| Formula | System | Functional | Remark | Result |
|---|---|---|---|---|
| RuO2* dissociation to RuO* + O* on N/Ru(0001) with 5.9 N atoms/nm² | 1.02 nm² surface supercell | harmonic transition-state theory on RPBE//rev-vdW-DF2 | - | log10 of the forward rate coefficient in s⁻¹ at 200 °C 7.5; log10 of the forward rate coefficient in s⁻¹ at 300 °C 8.4; log10 of the forward rate coefficient in s⁻¹ at 400 °C 9.0; log10(k_rev/s⁻¹) at 300 °C, per site at unit coverages 5.7 |
| step in which adsorbed CH3NC and adsorbed O react to give adsorbed CH2NC and adsorbed OH on Mo(111) | - | harmonic transition-state theory on rev-vdW-DF2 | this method missed its lab check on barriers | lg(kf/s⁻¹) at 200 °C, site-normalised, unit coverages -0.2; lg(kf/s⁻¹) at 300 °C, site-normalised, unit coverages 2.0; lg(kf/s⁻¹) at 400 °C, site-normalised, unit coverages 3.5; log10(k_rev/s⁻¹) at 300 °C, per site at unit coverages 6.6 |